Computed values

formula & space group & system & method & remark & formation enthalpy [eV per atom] & experimental value \\
\hline
CsTlCl$_{3}$ & Pm$\bar{3}$m & - & MACE-MPA-0 (machine-learned potential) & - & -1.42 & - \\
Ti$_{4}$ReCo & Cmmm & - & DFT-LDA & doubtful: it includes the strain energy of another functional's geometry & -0.29 & - \\
K$_{2}$CaPbBr$_{6}$ & Fm$\bar{3}$m & - & PBEsol+D3(BJ) & doubtful: it includes the strain energy of another functional's geometry & -1.92 & - \\
ordered HfSe$_{1.25}$S$_{0.75}$ & Pm & - & optB86b-vdW & doubtful: it includes the strain energy of another functional's geometry & -1.49 & - \\
Pt$_{5}$Mn & P4/mmm & - & OFR2 & not the ground state & -0.17 & - \\
Ba2ZnN2 & I4/mmm & - & WC & doubtful: it includes the strain energy of another functional's geometry & -0.49 & - \\
ordered CsSrAs$_{0.5}$Sb$_{0.5}$ & P4mm & - & SCAN+rVV10 & doubtful: it includes the strain energy of another functional's geometry & -0.94 & - \\
NaBi$_{2}$S$_{3}$F & P2$_{1}$/m & - & rev-vdW-DF2 & doubtful: it includes the strain energy of another functional's geometry & -1.04 & - \\
GaAlNSb & P3m1 & - & DFT-LDA & - & -0.24 & - \\
CuPt & Pmma & - & DFT-LDA & doubtful: it includes the strain energy of another functional's geometry & -0.09 & - \\
CaFeN$_{3}$ & Cmcm & - & OFR2 & doubtful: it includes the strain energy of another functional's geometry & -0.52 & - \\
KAuS2 & Cmcm & - & hybrid DFT (HSE06) & - & -0.60 & - \\
Sc$_{4}$Ga$_{3}$Ge & Pmm2 & - & MACE-MPA-0 (machine-learned potential) & - & -0.69 & - \\
Ta$_{2}$W$_{4}$Mo & R$\bar{3}$m & - & SCAN+rVV10 & doubtful: it includes the strain energy of another functional's geometry & -0.12 & - \\
zinc-blende ZnSe & F-43m & started as R3m & DFT (PBEsol) & - & -0.67 & formation enthalpy = -38 kcal/mol, or -0.824 eV/atom (298 K) \\
Sc$_{4}$Pd$_{3}$Zn & P4/mmm & - & DFT-LDA & doubtful: it includes the strain energy of another functional's geometry & -0.79 & - \\
IrPt8 & I4/mmm & - & AM05 & doubtful: it includes the strain energy of another functional's geometry & 0.04 & - \\
LaTiAgN & Cmcm & - & SevenNet-l3i5 (machine-learned potential) & - & -0.91 & - \\
Ge3ZnS4 & R-3m & - & hybrid DFT (HSE06) & - & -0.25 & - \\
Mg$_{4}$MnPd$_{5}$ & P4/mmm & - & DFT (r2SCAN) & not the ground state & -0.67 & - \\
Mg$_{2}$CrTaN$_{4}$ & P2/m & - & hybrid DFT (HSE06) & - & -1.13 & - \\
Hf$_{2}$MoGe$_{2}$ & P4/mbm & - & DFT-LDA & - & -0.70 & - \\
Co$_{2}$PtNi & Amm2 & - & SevenNet-l3i5 (machine-learned potential) & - & -0.08 & - \\
Ag$_{2}$MoBr$_{6}$ & R$\bar{3}$ & - & hybrid DFT (HSE06) & doubtful: it includes the strain energy of another functional's geometry & -0.61 & - \\